First-principles data

When GaO14P2Sb3 (R-3m, No. 166) is calculated with r2SCAN+rVV10, the E_f is -1.9 eV atom⁻¹. When C6N12O18SeTe2Y18 (P-31m, No. 162) is calculated with r²SCAN, the E_f is -2.6 eV atom⁻¹. When Li10Ba2Cu19 (P-6m2) is calculated with r²SCAN, the E_f is 0.0 eV atom⁻¹. We ran r2SCANh on BiO40Ta7TcV7 (Cm, No. 8) and found that its E_f is -2.6 eV atom⁻¹. When AlGaGe2Mo2 (C2, No. 5) is calculated with r²SCAN, the E_f is -0.2 eV atom⁻¹. We ran PBE0 on Ca15O32Si7TlY (Pm, No. 6) and found that its E_f is -3.1 eV atom⁻¹. When Pd4Pt4Sn (I4/mmm, No. 139) is calculated with r²SCAN, the E_f is -0.2 eV atom⁻¹. We ran r²SCAN on As2CaSn (I-42d, No. 122) and found that its E_f is -0.6 eV atom⁻¹. We ran r²SCAN on As2Be2Ra (Pnma, No. 62) and found that its E_f is -0.6 eV atom⁻¹. When Ca2RuSc3Sn2 (P4/mmm, No. 123) is calculated with r²SCAN, the E_f is -0.7 eV atom⁻¹. When copper metasilicate (C2/m, No. 12) is calculated with r2SCAN+U+rVV10, the E_f is -2.1 eV atom⁻¹. We ran r²SCAN on europium(II) metaborate (Pccn, No. 56) and found that its E_f is -2.9 eV atom⁻¹. We ran r²SCAN on Be3N3Sc (P-31m, No. 162) and found that its E_f is -1.4 eV atom⁻¹. We ran r²SCAN on MgO5Zr2 (Cmcm, No. 63) and found that its E_f is -3.5 eV atom⁻¹. When Hf2GaAl (Amm2) is calculated with r²SCAN, the E_f is -0.5 eV atom⁻¹. We ran GGA-PBEsol on La2NS (R-3m, No. 166) and found that its E_f is -1.8 eV atom⁻¹. We ran r²SCAN on tellurium dioxide (Ia-3, No. 206) and found that its E_f is -1.0 eV atom⁻¹. As measured, TeO2 (P41212) has a formation enthalpy of -77.69 kcal/mol (298 K). When Au4Nb7Pd4Pt12 (C2/m, No. 12) is calculated with r²SCAN, the E_f is -0.6 eV atom⁻¹. We ran r²SCAN on AuGe2 (Pa-3) and found that its E_f is 0.1 eV atom⁻¹. We ran r²SCAN on AsMo3 (Pm-3n, No. 223) and found that its E_f is 0.0 eV atom⁻¹. We ran r²SCAN on Mn10RhPd33I2 (Amm2) and found that its E_f is -0.3 eV atom⁻¹. We ran r2SCAN+rVV10 on HfMoO10V2 (Pc, No. 7) and found that its E_f is -2.7 eV atom⁻¹. We ran r²SCAN on Ca2O10Rb5TaY2 (C2/m, No. 12) and found that its E_f is -2.8 eV atom⁻¹. When BTe (C2/m, No. 12) is calculated with HSE06+D3, the E_f is 0.1 eV atom⁻¹. We ran r2SCAN+rVV10 on KLiPt3Zn2Ga3 (P4/nmm) and found that its E_f is -0.5 eV atom⁻¹. When InVW8 (R3m, No. 160) is calculated with r²SCAN, the E_f is 0.1 eV atom⁻¹. We ran r²SCAN on Al12Ba3S20 (Pmn21, No. 31) and found that its E_f is -1.5 eV atom⁻¹. When O2SeSr2Zn (R3m, No. 160) is calculated with r²SCAN, the E_f is -2.3 eV atom⁻¹. We ran r²SCAN on beta-hafnium oxide phosphate and found that its E_f is -3.1 eV atom⁻¹. We ran r2SCAN+rVV10 on Br2Ca2ClFILi (P1, No. 1) and found that its E_f is -2.5 eV atom⁻¹. When Ti4Ta2C4As3 (P-6m2) is calculated with r²SCAN, the E_f is -0.8 eV atom⁻¹. We ran r2SCAN+rVV10 on cadmium hydroxyfluoride (P212121, No. 19) and found that its E_f is -1.7 eV atom⁻¹.